Simulation summary

According to r2SCAN, Ta in an interstitial position (Ta_i) in 4H-SiC (polytype 4H, total charge Q = +3) has a Bader charge of one C atom 1.9 Å from the defect center of -2.19 e, a mean Bader charge on 2 C atoms at 2.2 Å from the defect centre of -2.56 e, a Bader charge of one Si atom 2.3 Å from the defect center of 2.34 e, a mean Bader charge on 2 C atoms at 2.3 Å from the defect centre of -2.62 e, a mean Bader charge on 2 Si atoms at 2.4 Å from the defect centre of 2.62 e and a mean Bader charge on 2 Si atoms at 2.5 Å from the defect centre of 2.66 e.

At the r2SCAN on r2SCAN+rVV10 geometries level, a C atom (in C9H21O3Ti; bonded to 3 H and C; one of 6 alike) of the adsorbed product of the step O-H* + Ti(OiPr)4 → O-Ti(OiPr)3* + iPrOH on surface-hydroxylated (0001) α-Al2O3 (areal density of bridging OH = 15.3 nm⁻²) (surface concentration Γ = 0.73 nm⁻²) (remark: the product may have lower forms) shows a ground-state QTAIM charge of C of 0.01 e, a Bader charge of C with the core hole (hole charge included) of -1.11 e, a change in adsorbate Bader electron population from the ground state to the core-hole state (overestimates electron transfer) of 0.11 and a difference between the highest and lowest initial-state C 1s shifts of like atoms of 0.21 eV.

At the r2SCAN on r2SCAN+rVV10 geometries level, a C atom (bonded to 2 O and C, and to O of the surface) of intact adsorbed CF3COOH on a-HfO2 with OH coverage of 6.7 nm⁻² (surface concentration Γ = 0.84 nm⁻²) (remark: one small patch, and a learned potential made the glass; at best metastable, as a reacted form is lower; a bond of the surface opens) shows a ground-state QTAIM charge of C of 1.72 e, a Bader charge of C with the core hole (hole charge included) of 0.52 e and a change in adsorbate Bader electron population from the ground state to the core-hole state (overestimates electron transfer) of 0.72.

At the r2SCAN on r2SCAN+rVV10 geometries level, a C atom (in C4H13N2OZr; bonded to 3 H and N; C-N 1.45 Å) of the adsorbed product of the step O-Zr(NMe2)3* + H2O → O-Zr(NMe2)2(OH)* + HNMe2 (earlier: Zr(NMe2)4 binds at O-H and loses NMe2 as HNMe2) on α-cristobalite SiO2(101) with 4.9 single silanols per nm² (coverage 0.61 per nm²) (remark: the product may have lower forms) shows a ground-state QTAIM charge of C of 0.35 e, a Bader charge of C with the core hole (hole charge included) of -0.74 e and a change in adsorbate Bader electron population from the ground state to the core-hole state (overestimates electron transfer) of 0.12.

At the r2SCAN on r2SCAN+rVV10 geometries level, a C atom (bonded to H and 2 C; one of 3 alike) of intact adsorbed pyridine on bare GaAs(110) (coverage 0.74 per nm²) (remark: less sure, as electrons probably drifted into a level that the hole pulls down) shows a Bader charge of C with the core hole (hole charge included) of -1.25 e and a change in adsorbate Bader electron population from the ground state to the core-hole state (overestimates electron transfer) of 0.35.

According to r2SCAN on r2SCAN+rVV10 geometries, a C atom (bonded to 3 H and Si; one of 4 alike) of intact adsorbed SiMe3(NHSiMe3) on clean Mo(110) (surface concentration Γ = 0.89 nm⁻²) has a ground-state QTAIM charge of C of -0.79 e and a difference between the highest and lowest initial-state C 1s shifts of like atoms of 0.20 eV.

According to r2SCAN on r2SCAN+rVV10 geometries, a C atom (bonded to 3 H and C) of intact adsorbed acetic acid on bare amorphous InGaZnO4 substrate (surface concentration Γ = 0.86 nm⁻²) (remark: one small patch, and a learned potential made the glass; at best metastable, as a reacted form is lower) has a ground-state QTAIM charge of C of -0.04 e, a Bader charge of C with the core hole (hole charge included) of -1.13 e and a change in adsorbate Bader electron population from the ground state to the core-hole state (overestimates electron transfer) of 0.11.

According to r2SCAN on r2SCAN+rVV10 geometries, a C atom (in CH3Al; bonded to 3 H and Al) of reacted AlHMe2 (split into CH3Al (on Ir), H (on Ir) and CH3 (on Ir)) on clean Ir(111) (surface concentration Γ = 0.98 nm⁻²) (remark: other products may be lower) has a ground-state QTAIM charge of C of -0.76 e, a Bader charge of C with the core hole (hole charge included) of -1.36 e and a change in adsorbate Bader electron population from the ground state to the core-hole state (overestimates electron transfer) of 0.52.

According to r2SCAN (VASP), C on N's site at the intrinsic stacking fault on (111) in AlN (F-43m) (charge -1) has a Bader charge of C at the site nearest the fault plane of -3.0 e, a minimum C–Al separation for the site nearest the fault plane of 1.884 Å, a C off-site displacement (site nearest the fault plane) of 0.02 Å, a Bader charge on C in the bulk-like region far from the fault of -2.9 e, a distance from C to its nearest Al neighbor in the bulk-like region far from the fault of 1.890 Å and a distance of the C atom from its ideal site in the bulk-like region far from the fault of 0.01 Å.

At the r2SCAN on r2SCAN+rVV10 geometries level, a C atom (bonded to 3 H and Si; one of 4 alike) of intact adsorbed SiMe3(NHSiMe3) on clean C54-TiSi2(001) (surface concentration Γ = 0.64 nm⁻²) (remark: the thin slab distorts; the surface is metastable, as it has a lower form; a bond of the surface opens) shows a ground-state QTAIM charge of C of -0.67 e and a difference between the highest and lowest initial-state C 1s shifts of like atoms of 0.15 eV.

According to r2SCAN on r2SCAN+rVV10 geometries, a C atom (in C3H6O2; bonded to 2 O and C, and to Si of the surface) of reacted EtCOOH (inserted into a surface Si-Si bond) on Si(100)-2×1 surface saturated with H–Si–Si–OH dimers, all oriented the same way within a row (surface concentration Γ = 0.85 nm⁻²) (remark: other products may be lower) has a ground-state QTAIM charge of C of 0.46 e, a Bader charge of C with the core hole (hole charge included) of -0.25 e and a change in adsorbate Bader electron population from the ground state to the core-hole state (overestimates electron transfer) of 0.38.

At the r2SCAN on r2SCAN+rVV10 geometries level, a C atom (in C3H5O2; bonded to 3 H and C) of reacted EtCOOH (split into C3H5O2 (on Ti) and H (on Ti)) on bare TiN(100) (coverage 0.86 per nm²) (remark: other products may be lower) shows a ground-state QTAIM charge of C of 0.01 e.

According to r2SCAN on r2SCAN+rVV10 geometries, a C atom (bonded to 2 H and 2 C) of intact adsorbed EtCOOH on clean Rh(111) (surface concentration Γ = 1.01 nm⁻²) has a ground-state QTAIM charge of C of 0.11 e.

According to r2SCAN on r2SCAN+rVV10 geometries, a C atom (in CHO2; bonded to H and 2 O) of reacted HCOOH (split into CHO2 (on Zr) and H (on O)) on hydroxylated m-ZrO2(-111) slab with 4.5 bridge-bonded OH per nm² of surface (surface concentration Γ = 0.75 nm⁻²) (remark: other products may be lower) has a ground-state QTAIM charge of C of 1.68 e.

At the r2SCAN on r2SCAN+rVV10 geometries level, a C atom (in C2H5Zn; bonded to 2 H, C and Zn) of reacted ZnEt2 (split into C2H5Zn (on Ge) and C2H5 (on Si)) on Si0.5Ge0.5(100)-(2×1):H with one H per dimer atom (surface concentration Γ = 0.82 nm⁻²) (remark: one random arrangement of the alloy; other products may be lower; a charge-transfer final state, so the main line may lie higher) shows a Bader charge of C with the core hole (hole charge included) of -1.15 e and a change in adsorbate Bader electron population from the ground state to the core-hole state (overestimates electron transfer) of 0.42.

At the r2SCAN on r2SCAN+rVV10 geometries level, a C atom (in C4H9S; bonded to 2 H, C and S) of reacted BuSH (split into C4H9S (on W) and H (on W)) on clean W(110) (surface concentration Γ = 0.88 nm⁻²) (remark: other products may be lower) shows a ground-state QTAIM charge of C of -0.10 e, a Bader charge of C with the core hole (hole charge included) of -1.07 e and a change in adsorbate Bader electron population from the ground state to the core-hole state (overestimates electron transfer) of 0.75.